Simulation summary

AlH(CH3) adsorbed on Al/Sc-terminated Al3Sc(111) precovered with 8.6 CH3 per nm², 1.16 nm² cell by RPBE//rev-vdW-DF2 (remark: the same calculation in rev-vdW-DF2 missed its lab check on clean surfaces; the layer rearranges into a higher form than its reference, and a lower one may exist; an adsorbed state may be short-lived) => weakening of adsorption relative to the clean surface (positive if weaker) 1.87 eV
Al(CH₃)₃ on the Al-terminated (100) surface of RuAl precovered with 14.9 F/nm², periodic surface cell of 1.07 square nanometres by RPBE//rev-vdW-DF2 (remark: the same calculation in rev-vdW-DF2 missed its lab check on clean surfaces; the surface itself rearranges; it binds differently on the clean surface) => weakening of adsorption relative to the clean surface (positive if weaker) 0.53 eV
Co(iPr-dad)2 adsorbed on Co/Si-terminated CoSi(100) precovered with 5.1 Cl per nm², 1.56 nm² cell, iPr-dad: 1,4-diisopropyl-1,4-diazabutadiene by rev-vdW-DF2 (remark: this method missed its lab check on clean surfaces; it binds differently on the clean surface) => weakening of adsorption relative to the clean surface (positive if weaker) 0.26 eV
RhF₆ adsorbed on Si-terminated MnP-type RhSi(011) (axes b < a < c) precovered with 7.6 I per nm², periodic surface cell of 1.58 square nanometres by RPBE//rev-vdW-DF2 (remark: the same calculation in rev-vdW-DF2 missed its lab check on clean surfaces; the layer rearranges into a higher form than its reference, and a lower one may exist; it may split as it lands) => weakening of adsorption relative to the clean surface (positive if weaker) 2.93 eV
NO on Mo(110) in the presence of preadsorbed acac (2.3 ligands/nm²), 1.75 nm² cell, acac: acetylacetonate by rev-vdW-DF2 (remark: this method missed its lab check on clean surfaces; the layer has a lower arrangement that the search missed; the clean surface's cell may differ in width) => weakening of adsorption relative to the clean surface (positive if weaker) 0.19 eV
HCHO adsorbed on Rh(111) precovered with 1.9 (EtCp) per nm², 1.57 nm² cell by RPBE//rev-vdW-DF2 (remark: the same calculation in rev-vdW-DF2 missed its lab check on clean surfaces; the clean surface's cell may differ in width) => weakening of adsorption relative to the clean surface (positive if weaker) 0.25 eV
CH₂OH on MeCp-covered Ir(111) (MeCp coverage 1.9 nm⁻²), periodic surface cell of 1.61 square nanometres by RPBE//rev-vdW-DF2 (remark: the same calculation in rev-vdW-DF2 missed its lab check on clean surfaces; the clean surface's cell may differ in width) => weakening of adsorption relative to the clean surface (positive if weaker) 0.30 eV
CHOH(ads) on Ru(10-15) at a preadsorbed DMBD coverage of 1.2 nm⁻², 1.69 nm² cell, dmbd: 2,3-dimethylbutadiene by rev-vdW-DF2 (remark: this method missed its lab check on clean surfaces; the clean surface's cell may differ in width) => weakening of adsorption relative to the clean surface (positive if weaker) -0.11 eV
TiI4 adsorbed on Al-terminated γ-TiAl(110) precovered with 3.7 CH3CH(CH2)CH3 per nm², 1.37 nm² cell by RPBE//rev-vdW-DF2 (remark: the same calculation in rev-vdW-DF2 missed its lab check on clean surfaces; the surface itself rearranges; an adsorbed state may be short-lived; may include the slab's own magnetism; may include a further rebuilding of the surface; it binds differently on the clean surface) => weakening of adsorption relative to the clean surface (positive if weaker) 1.27 eV
adsorbed Si₂H₆ on the silicon-terminated (110) surface of Mo₃Si already bearing 3.7 PF₃ per square nanometer, periodic surface cell of 1.35 square nanometres by RPBE//rev-vdW-DF2 (remark: the same calculation in rev-vdW-DF2 missed its lab check on clean surfaces; the layer rearranges into a higher form than its reference, and a lower one may exist; an adsorbate has partly split) => weakening of adsorption relative to the clean surface (positive if weaker) 1.10 eV
TaI₅ on the Si-terminated (10-12) surface of TaSi₂ precovered with 7.9 Cl/nm², periodic surface cell of 1.53 square nanometres by r2SCAN+rVV10//rev-vdW-DF2 (remark: the same calculation in rev-vdW-DF2 missed its lab check on clean surfaces; the surface itself rearranges; the layer rearranges into a lower form than its reference; an adsorbed state may be short-lived; may include a further rebuilding of the surface; the clean surface was searched harder than the layer; it binds differently on the clean surface) => weakening of adsorption relative to the clean surface (positive if weaker) 2.26 eV
Ni(CH2CHCH2)2 adsorbed on Ni-terminated δ-Ni2Si(100) (axes b < a < c) precovered with 7.6 H per nm², 1.05 nm² cell by optB88-vdW//rev-vdW-DF2 (remark: the same calculation in rev-vdW-DF2 missed its lab check on clean surfaces; it binds differently on the clean surface) => weakening of adsorption relative to the clean surface (positive if weaker) 0.49 eV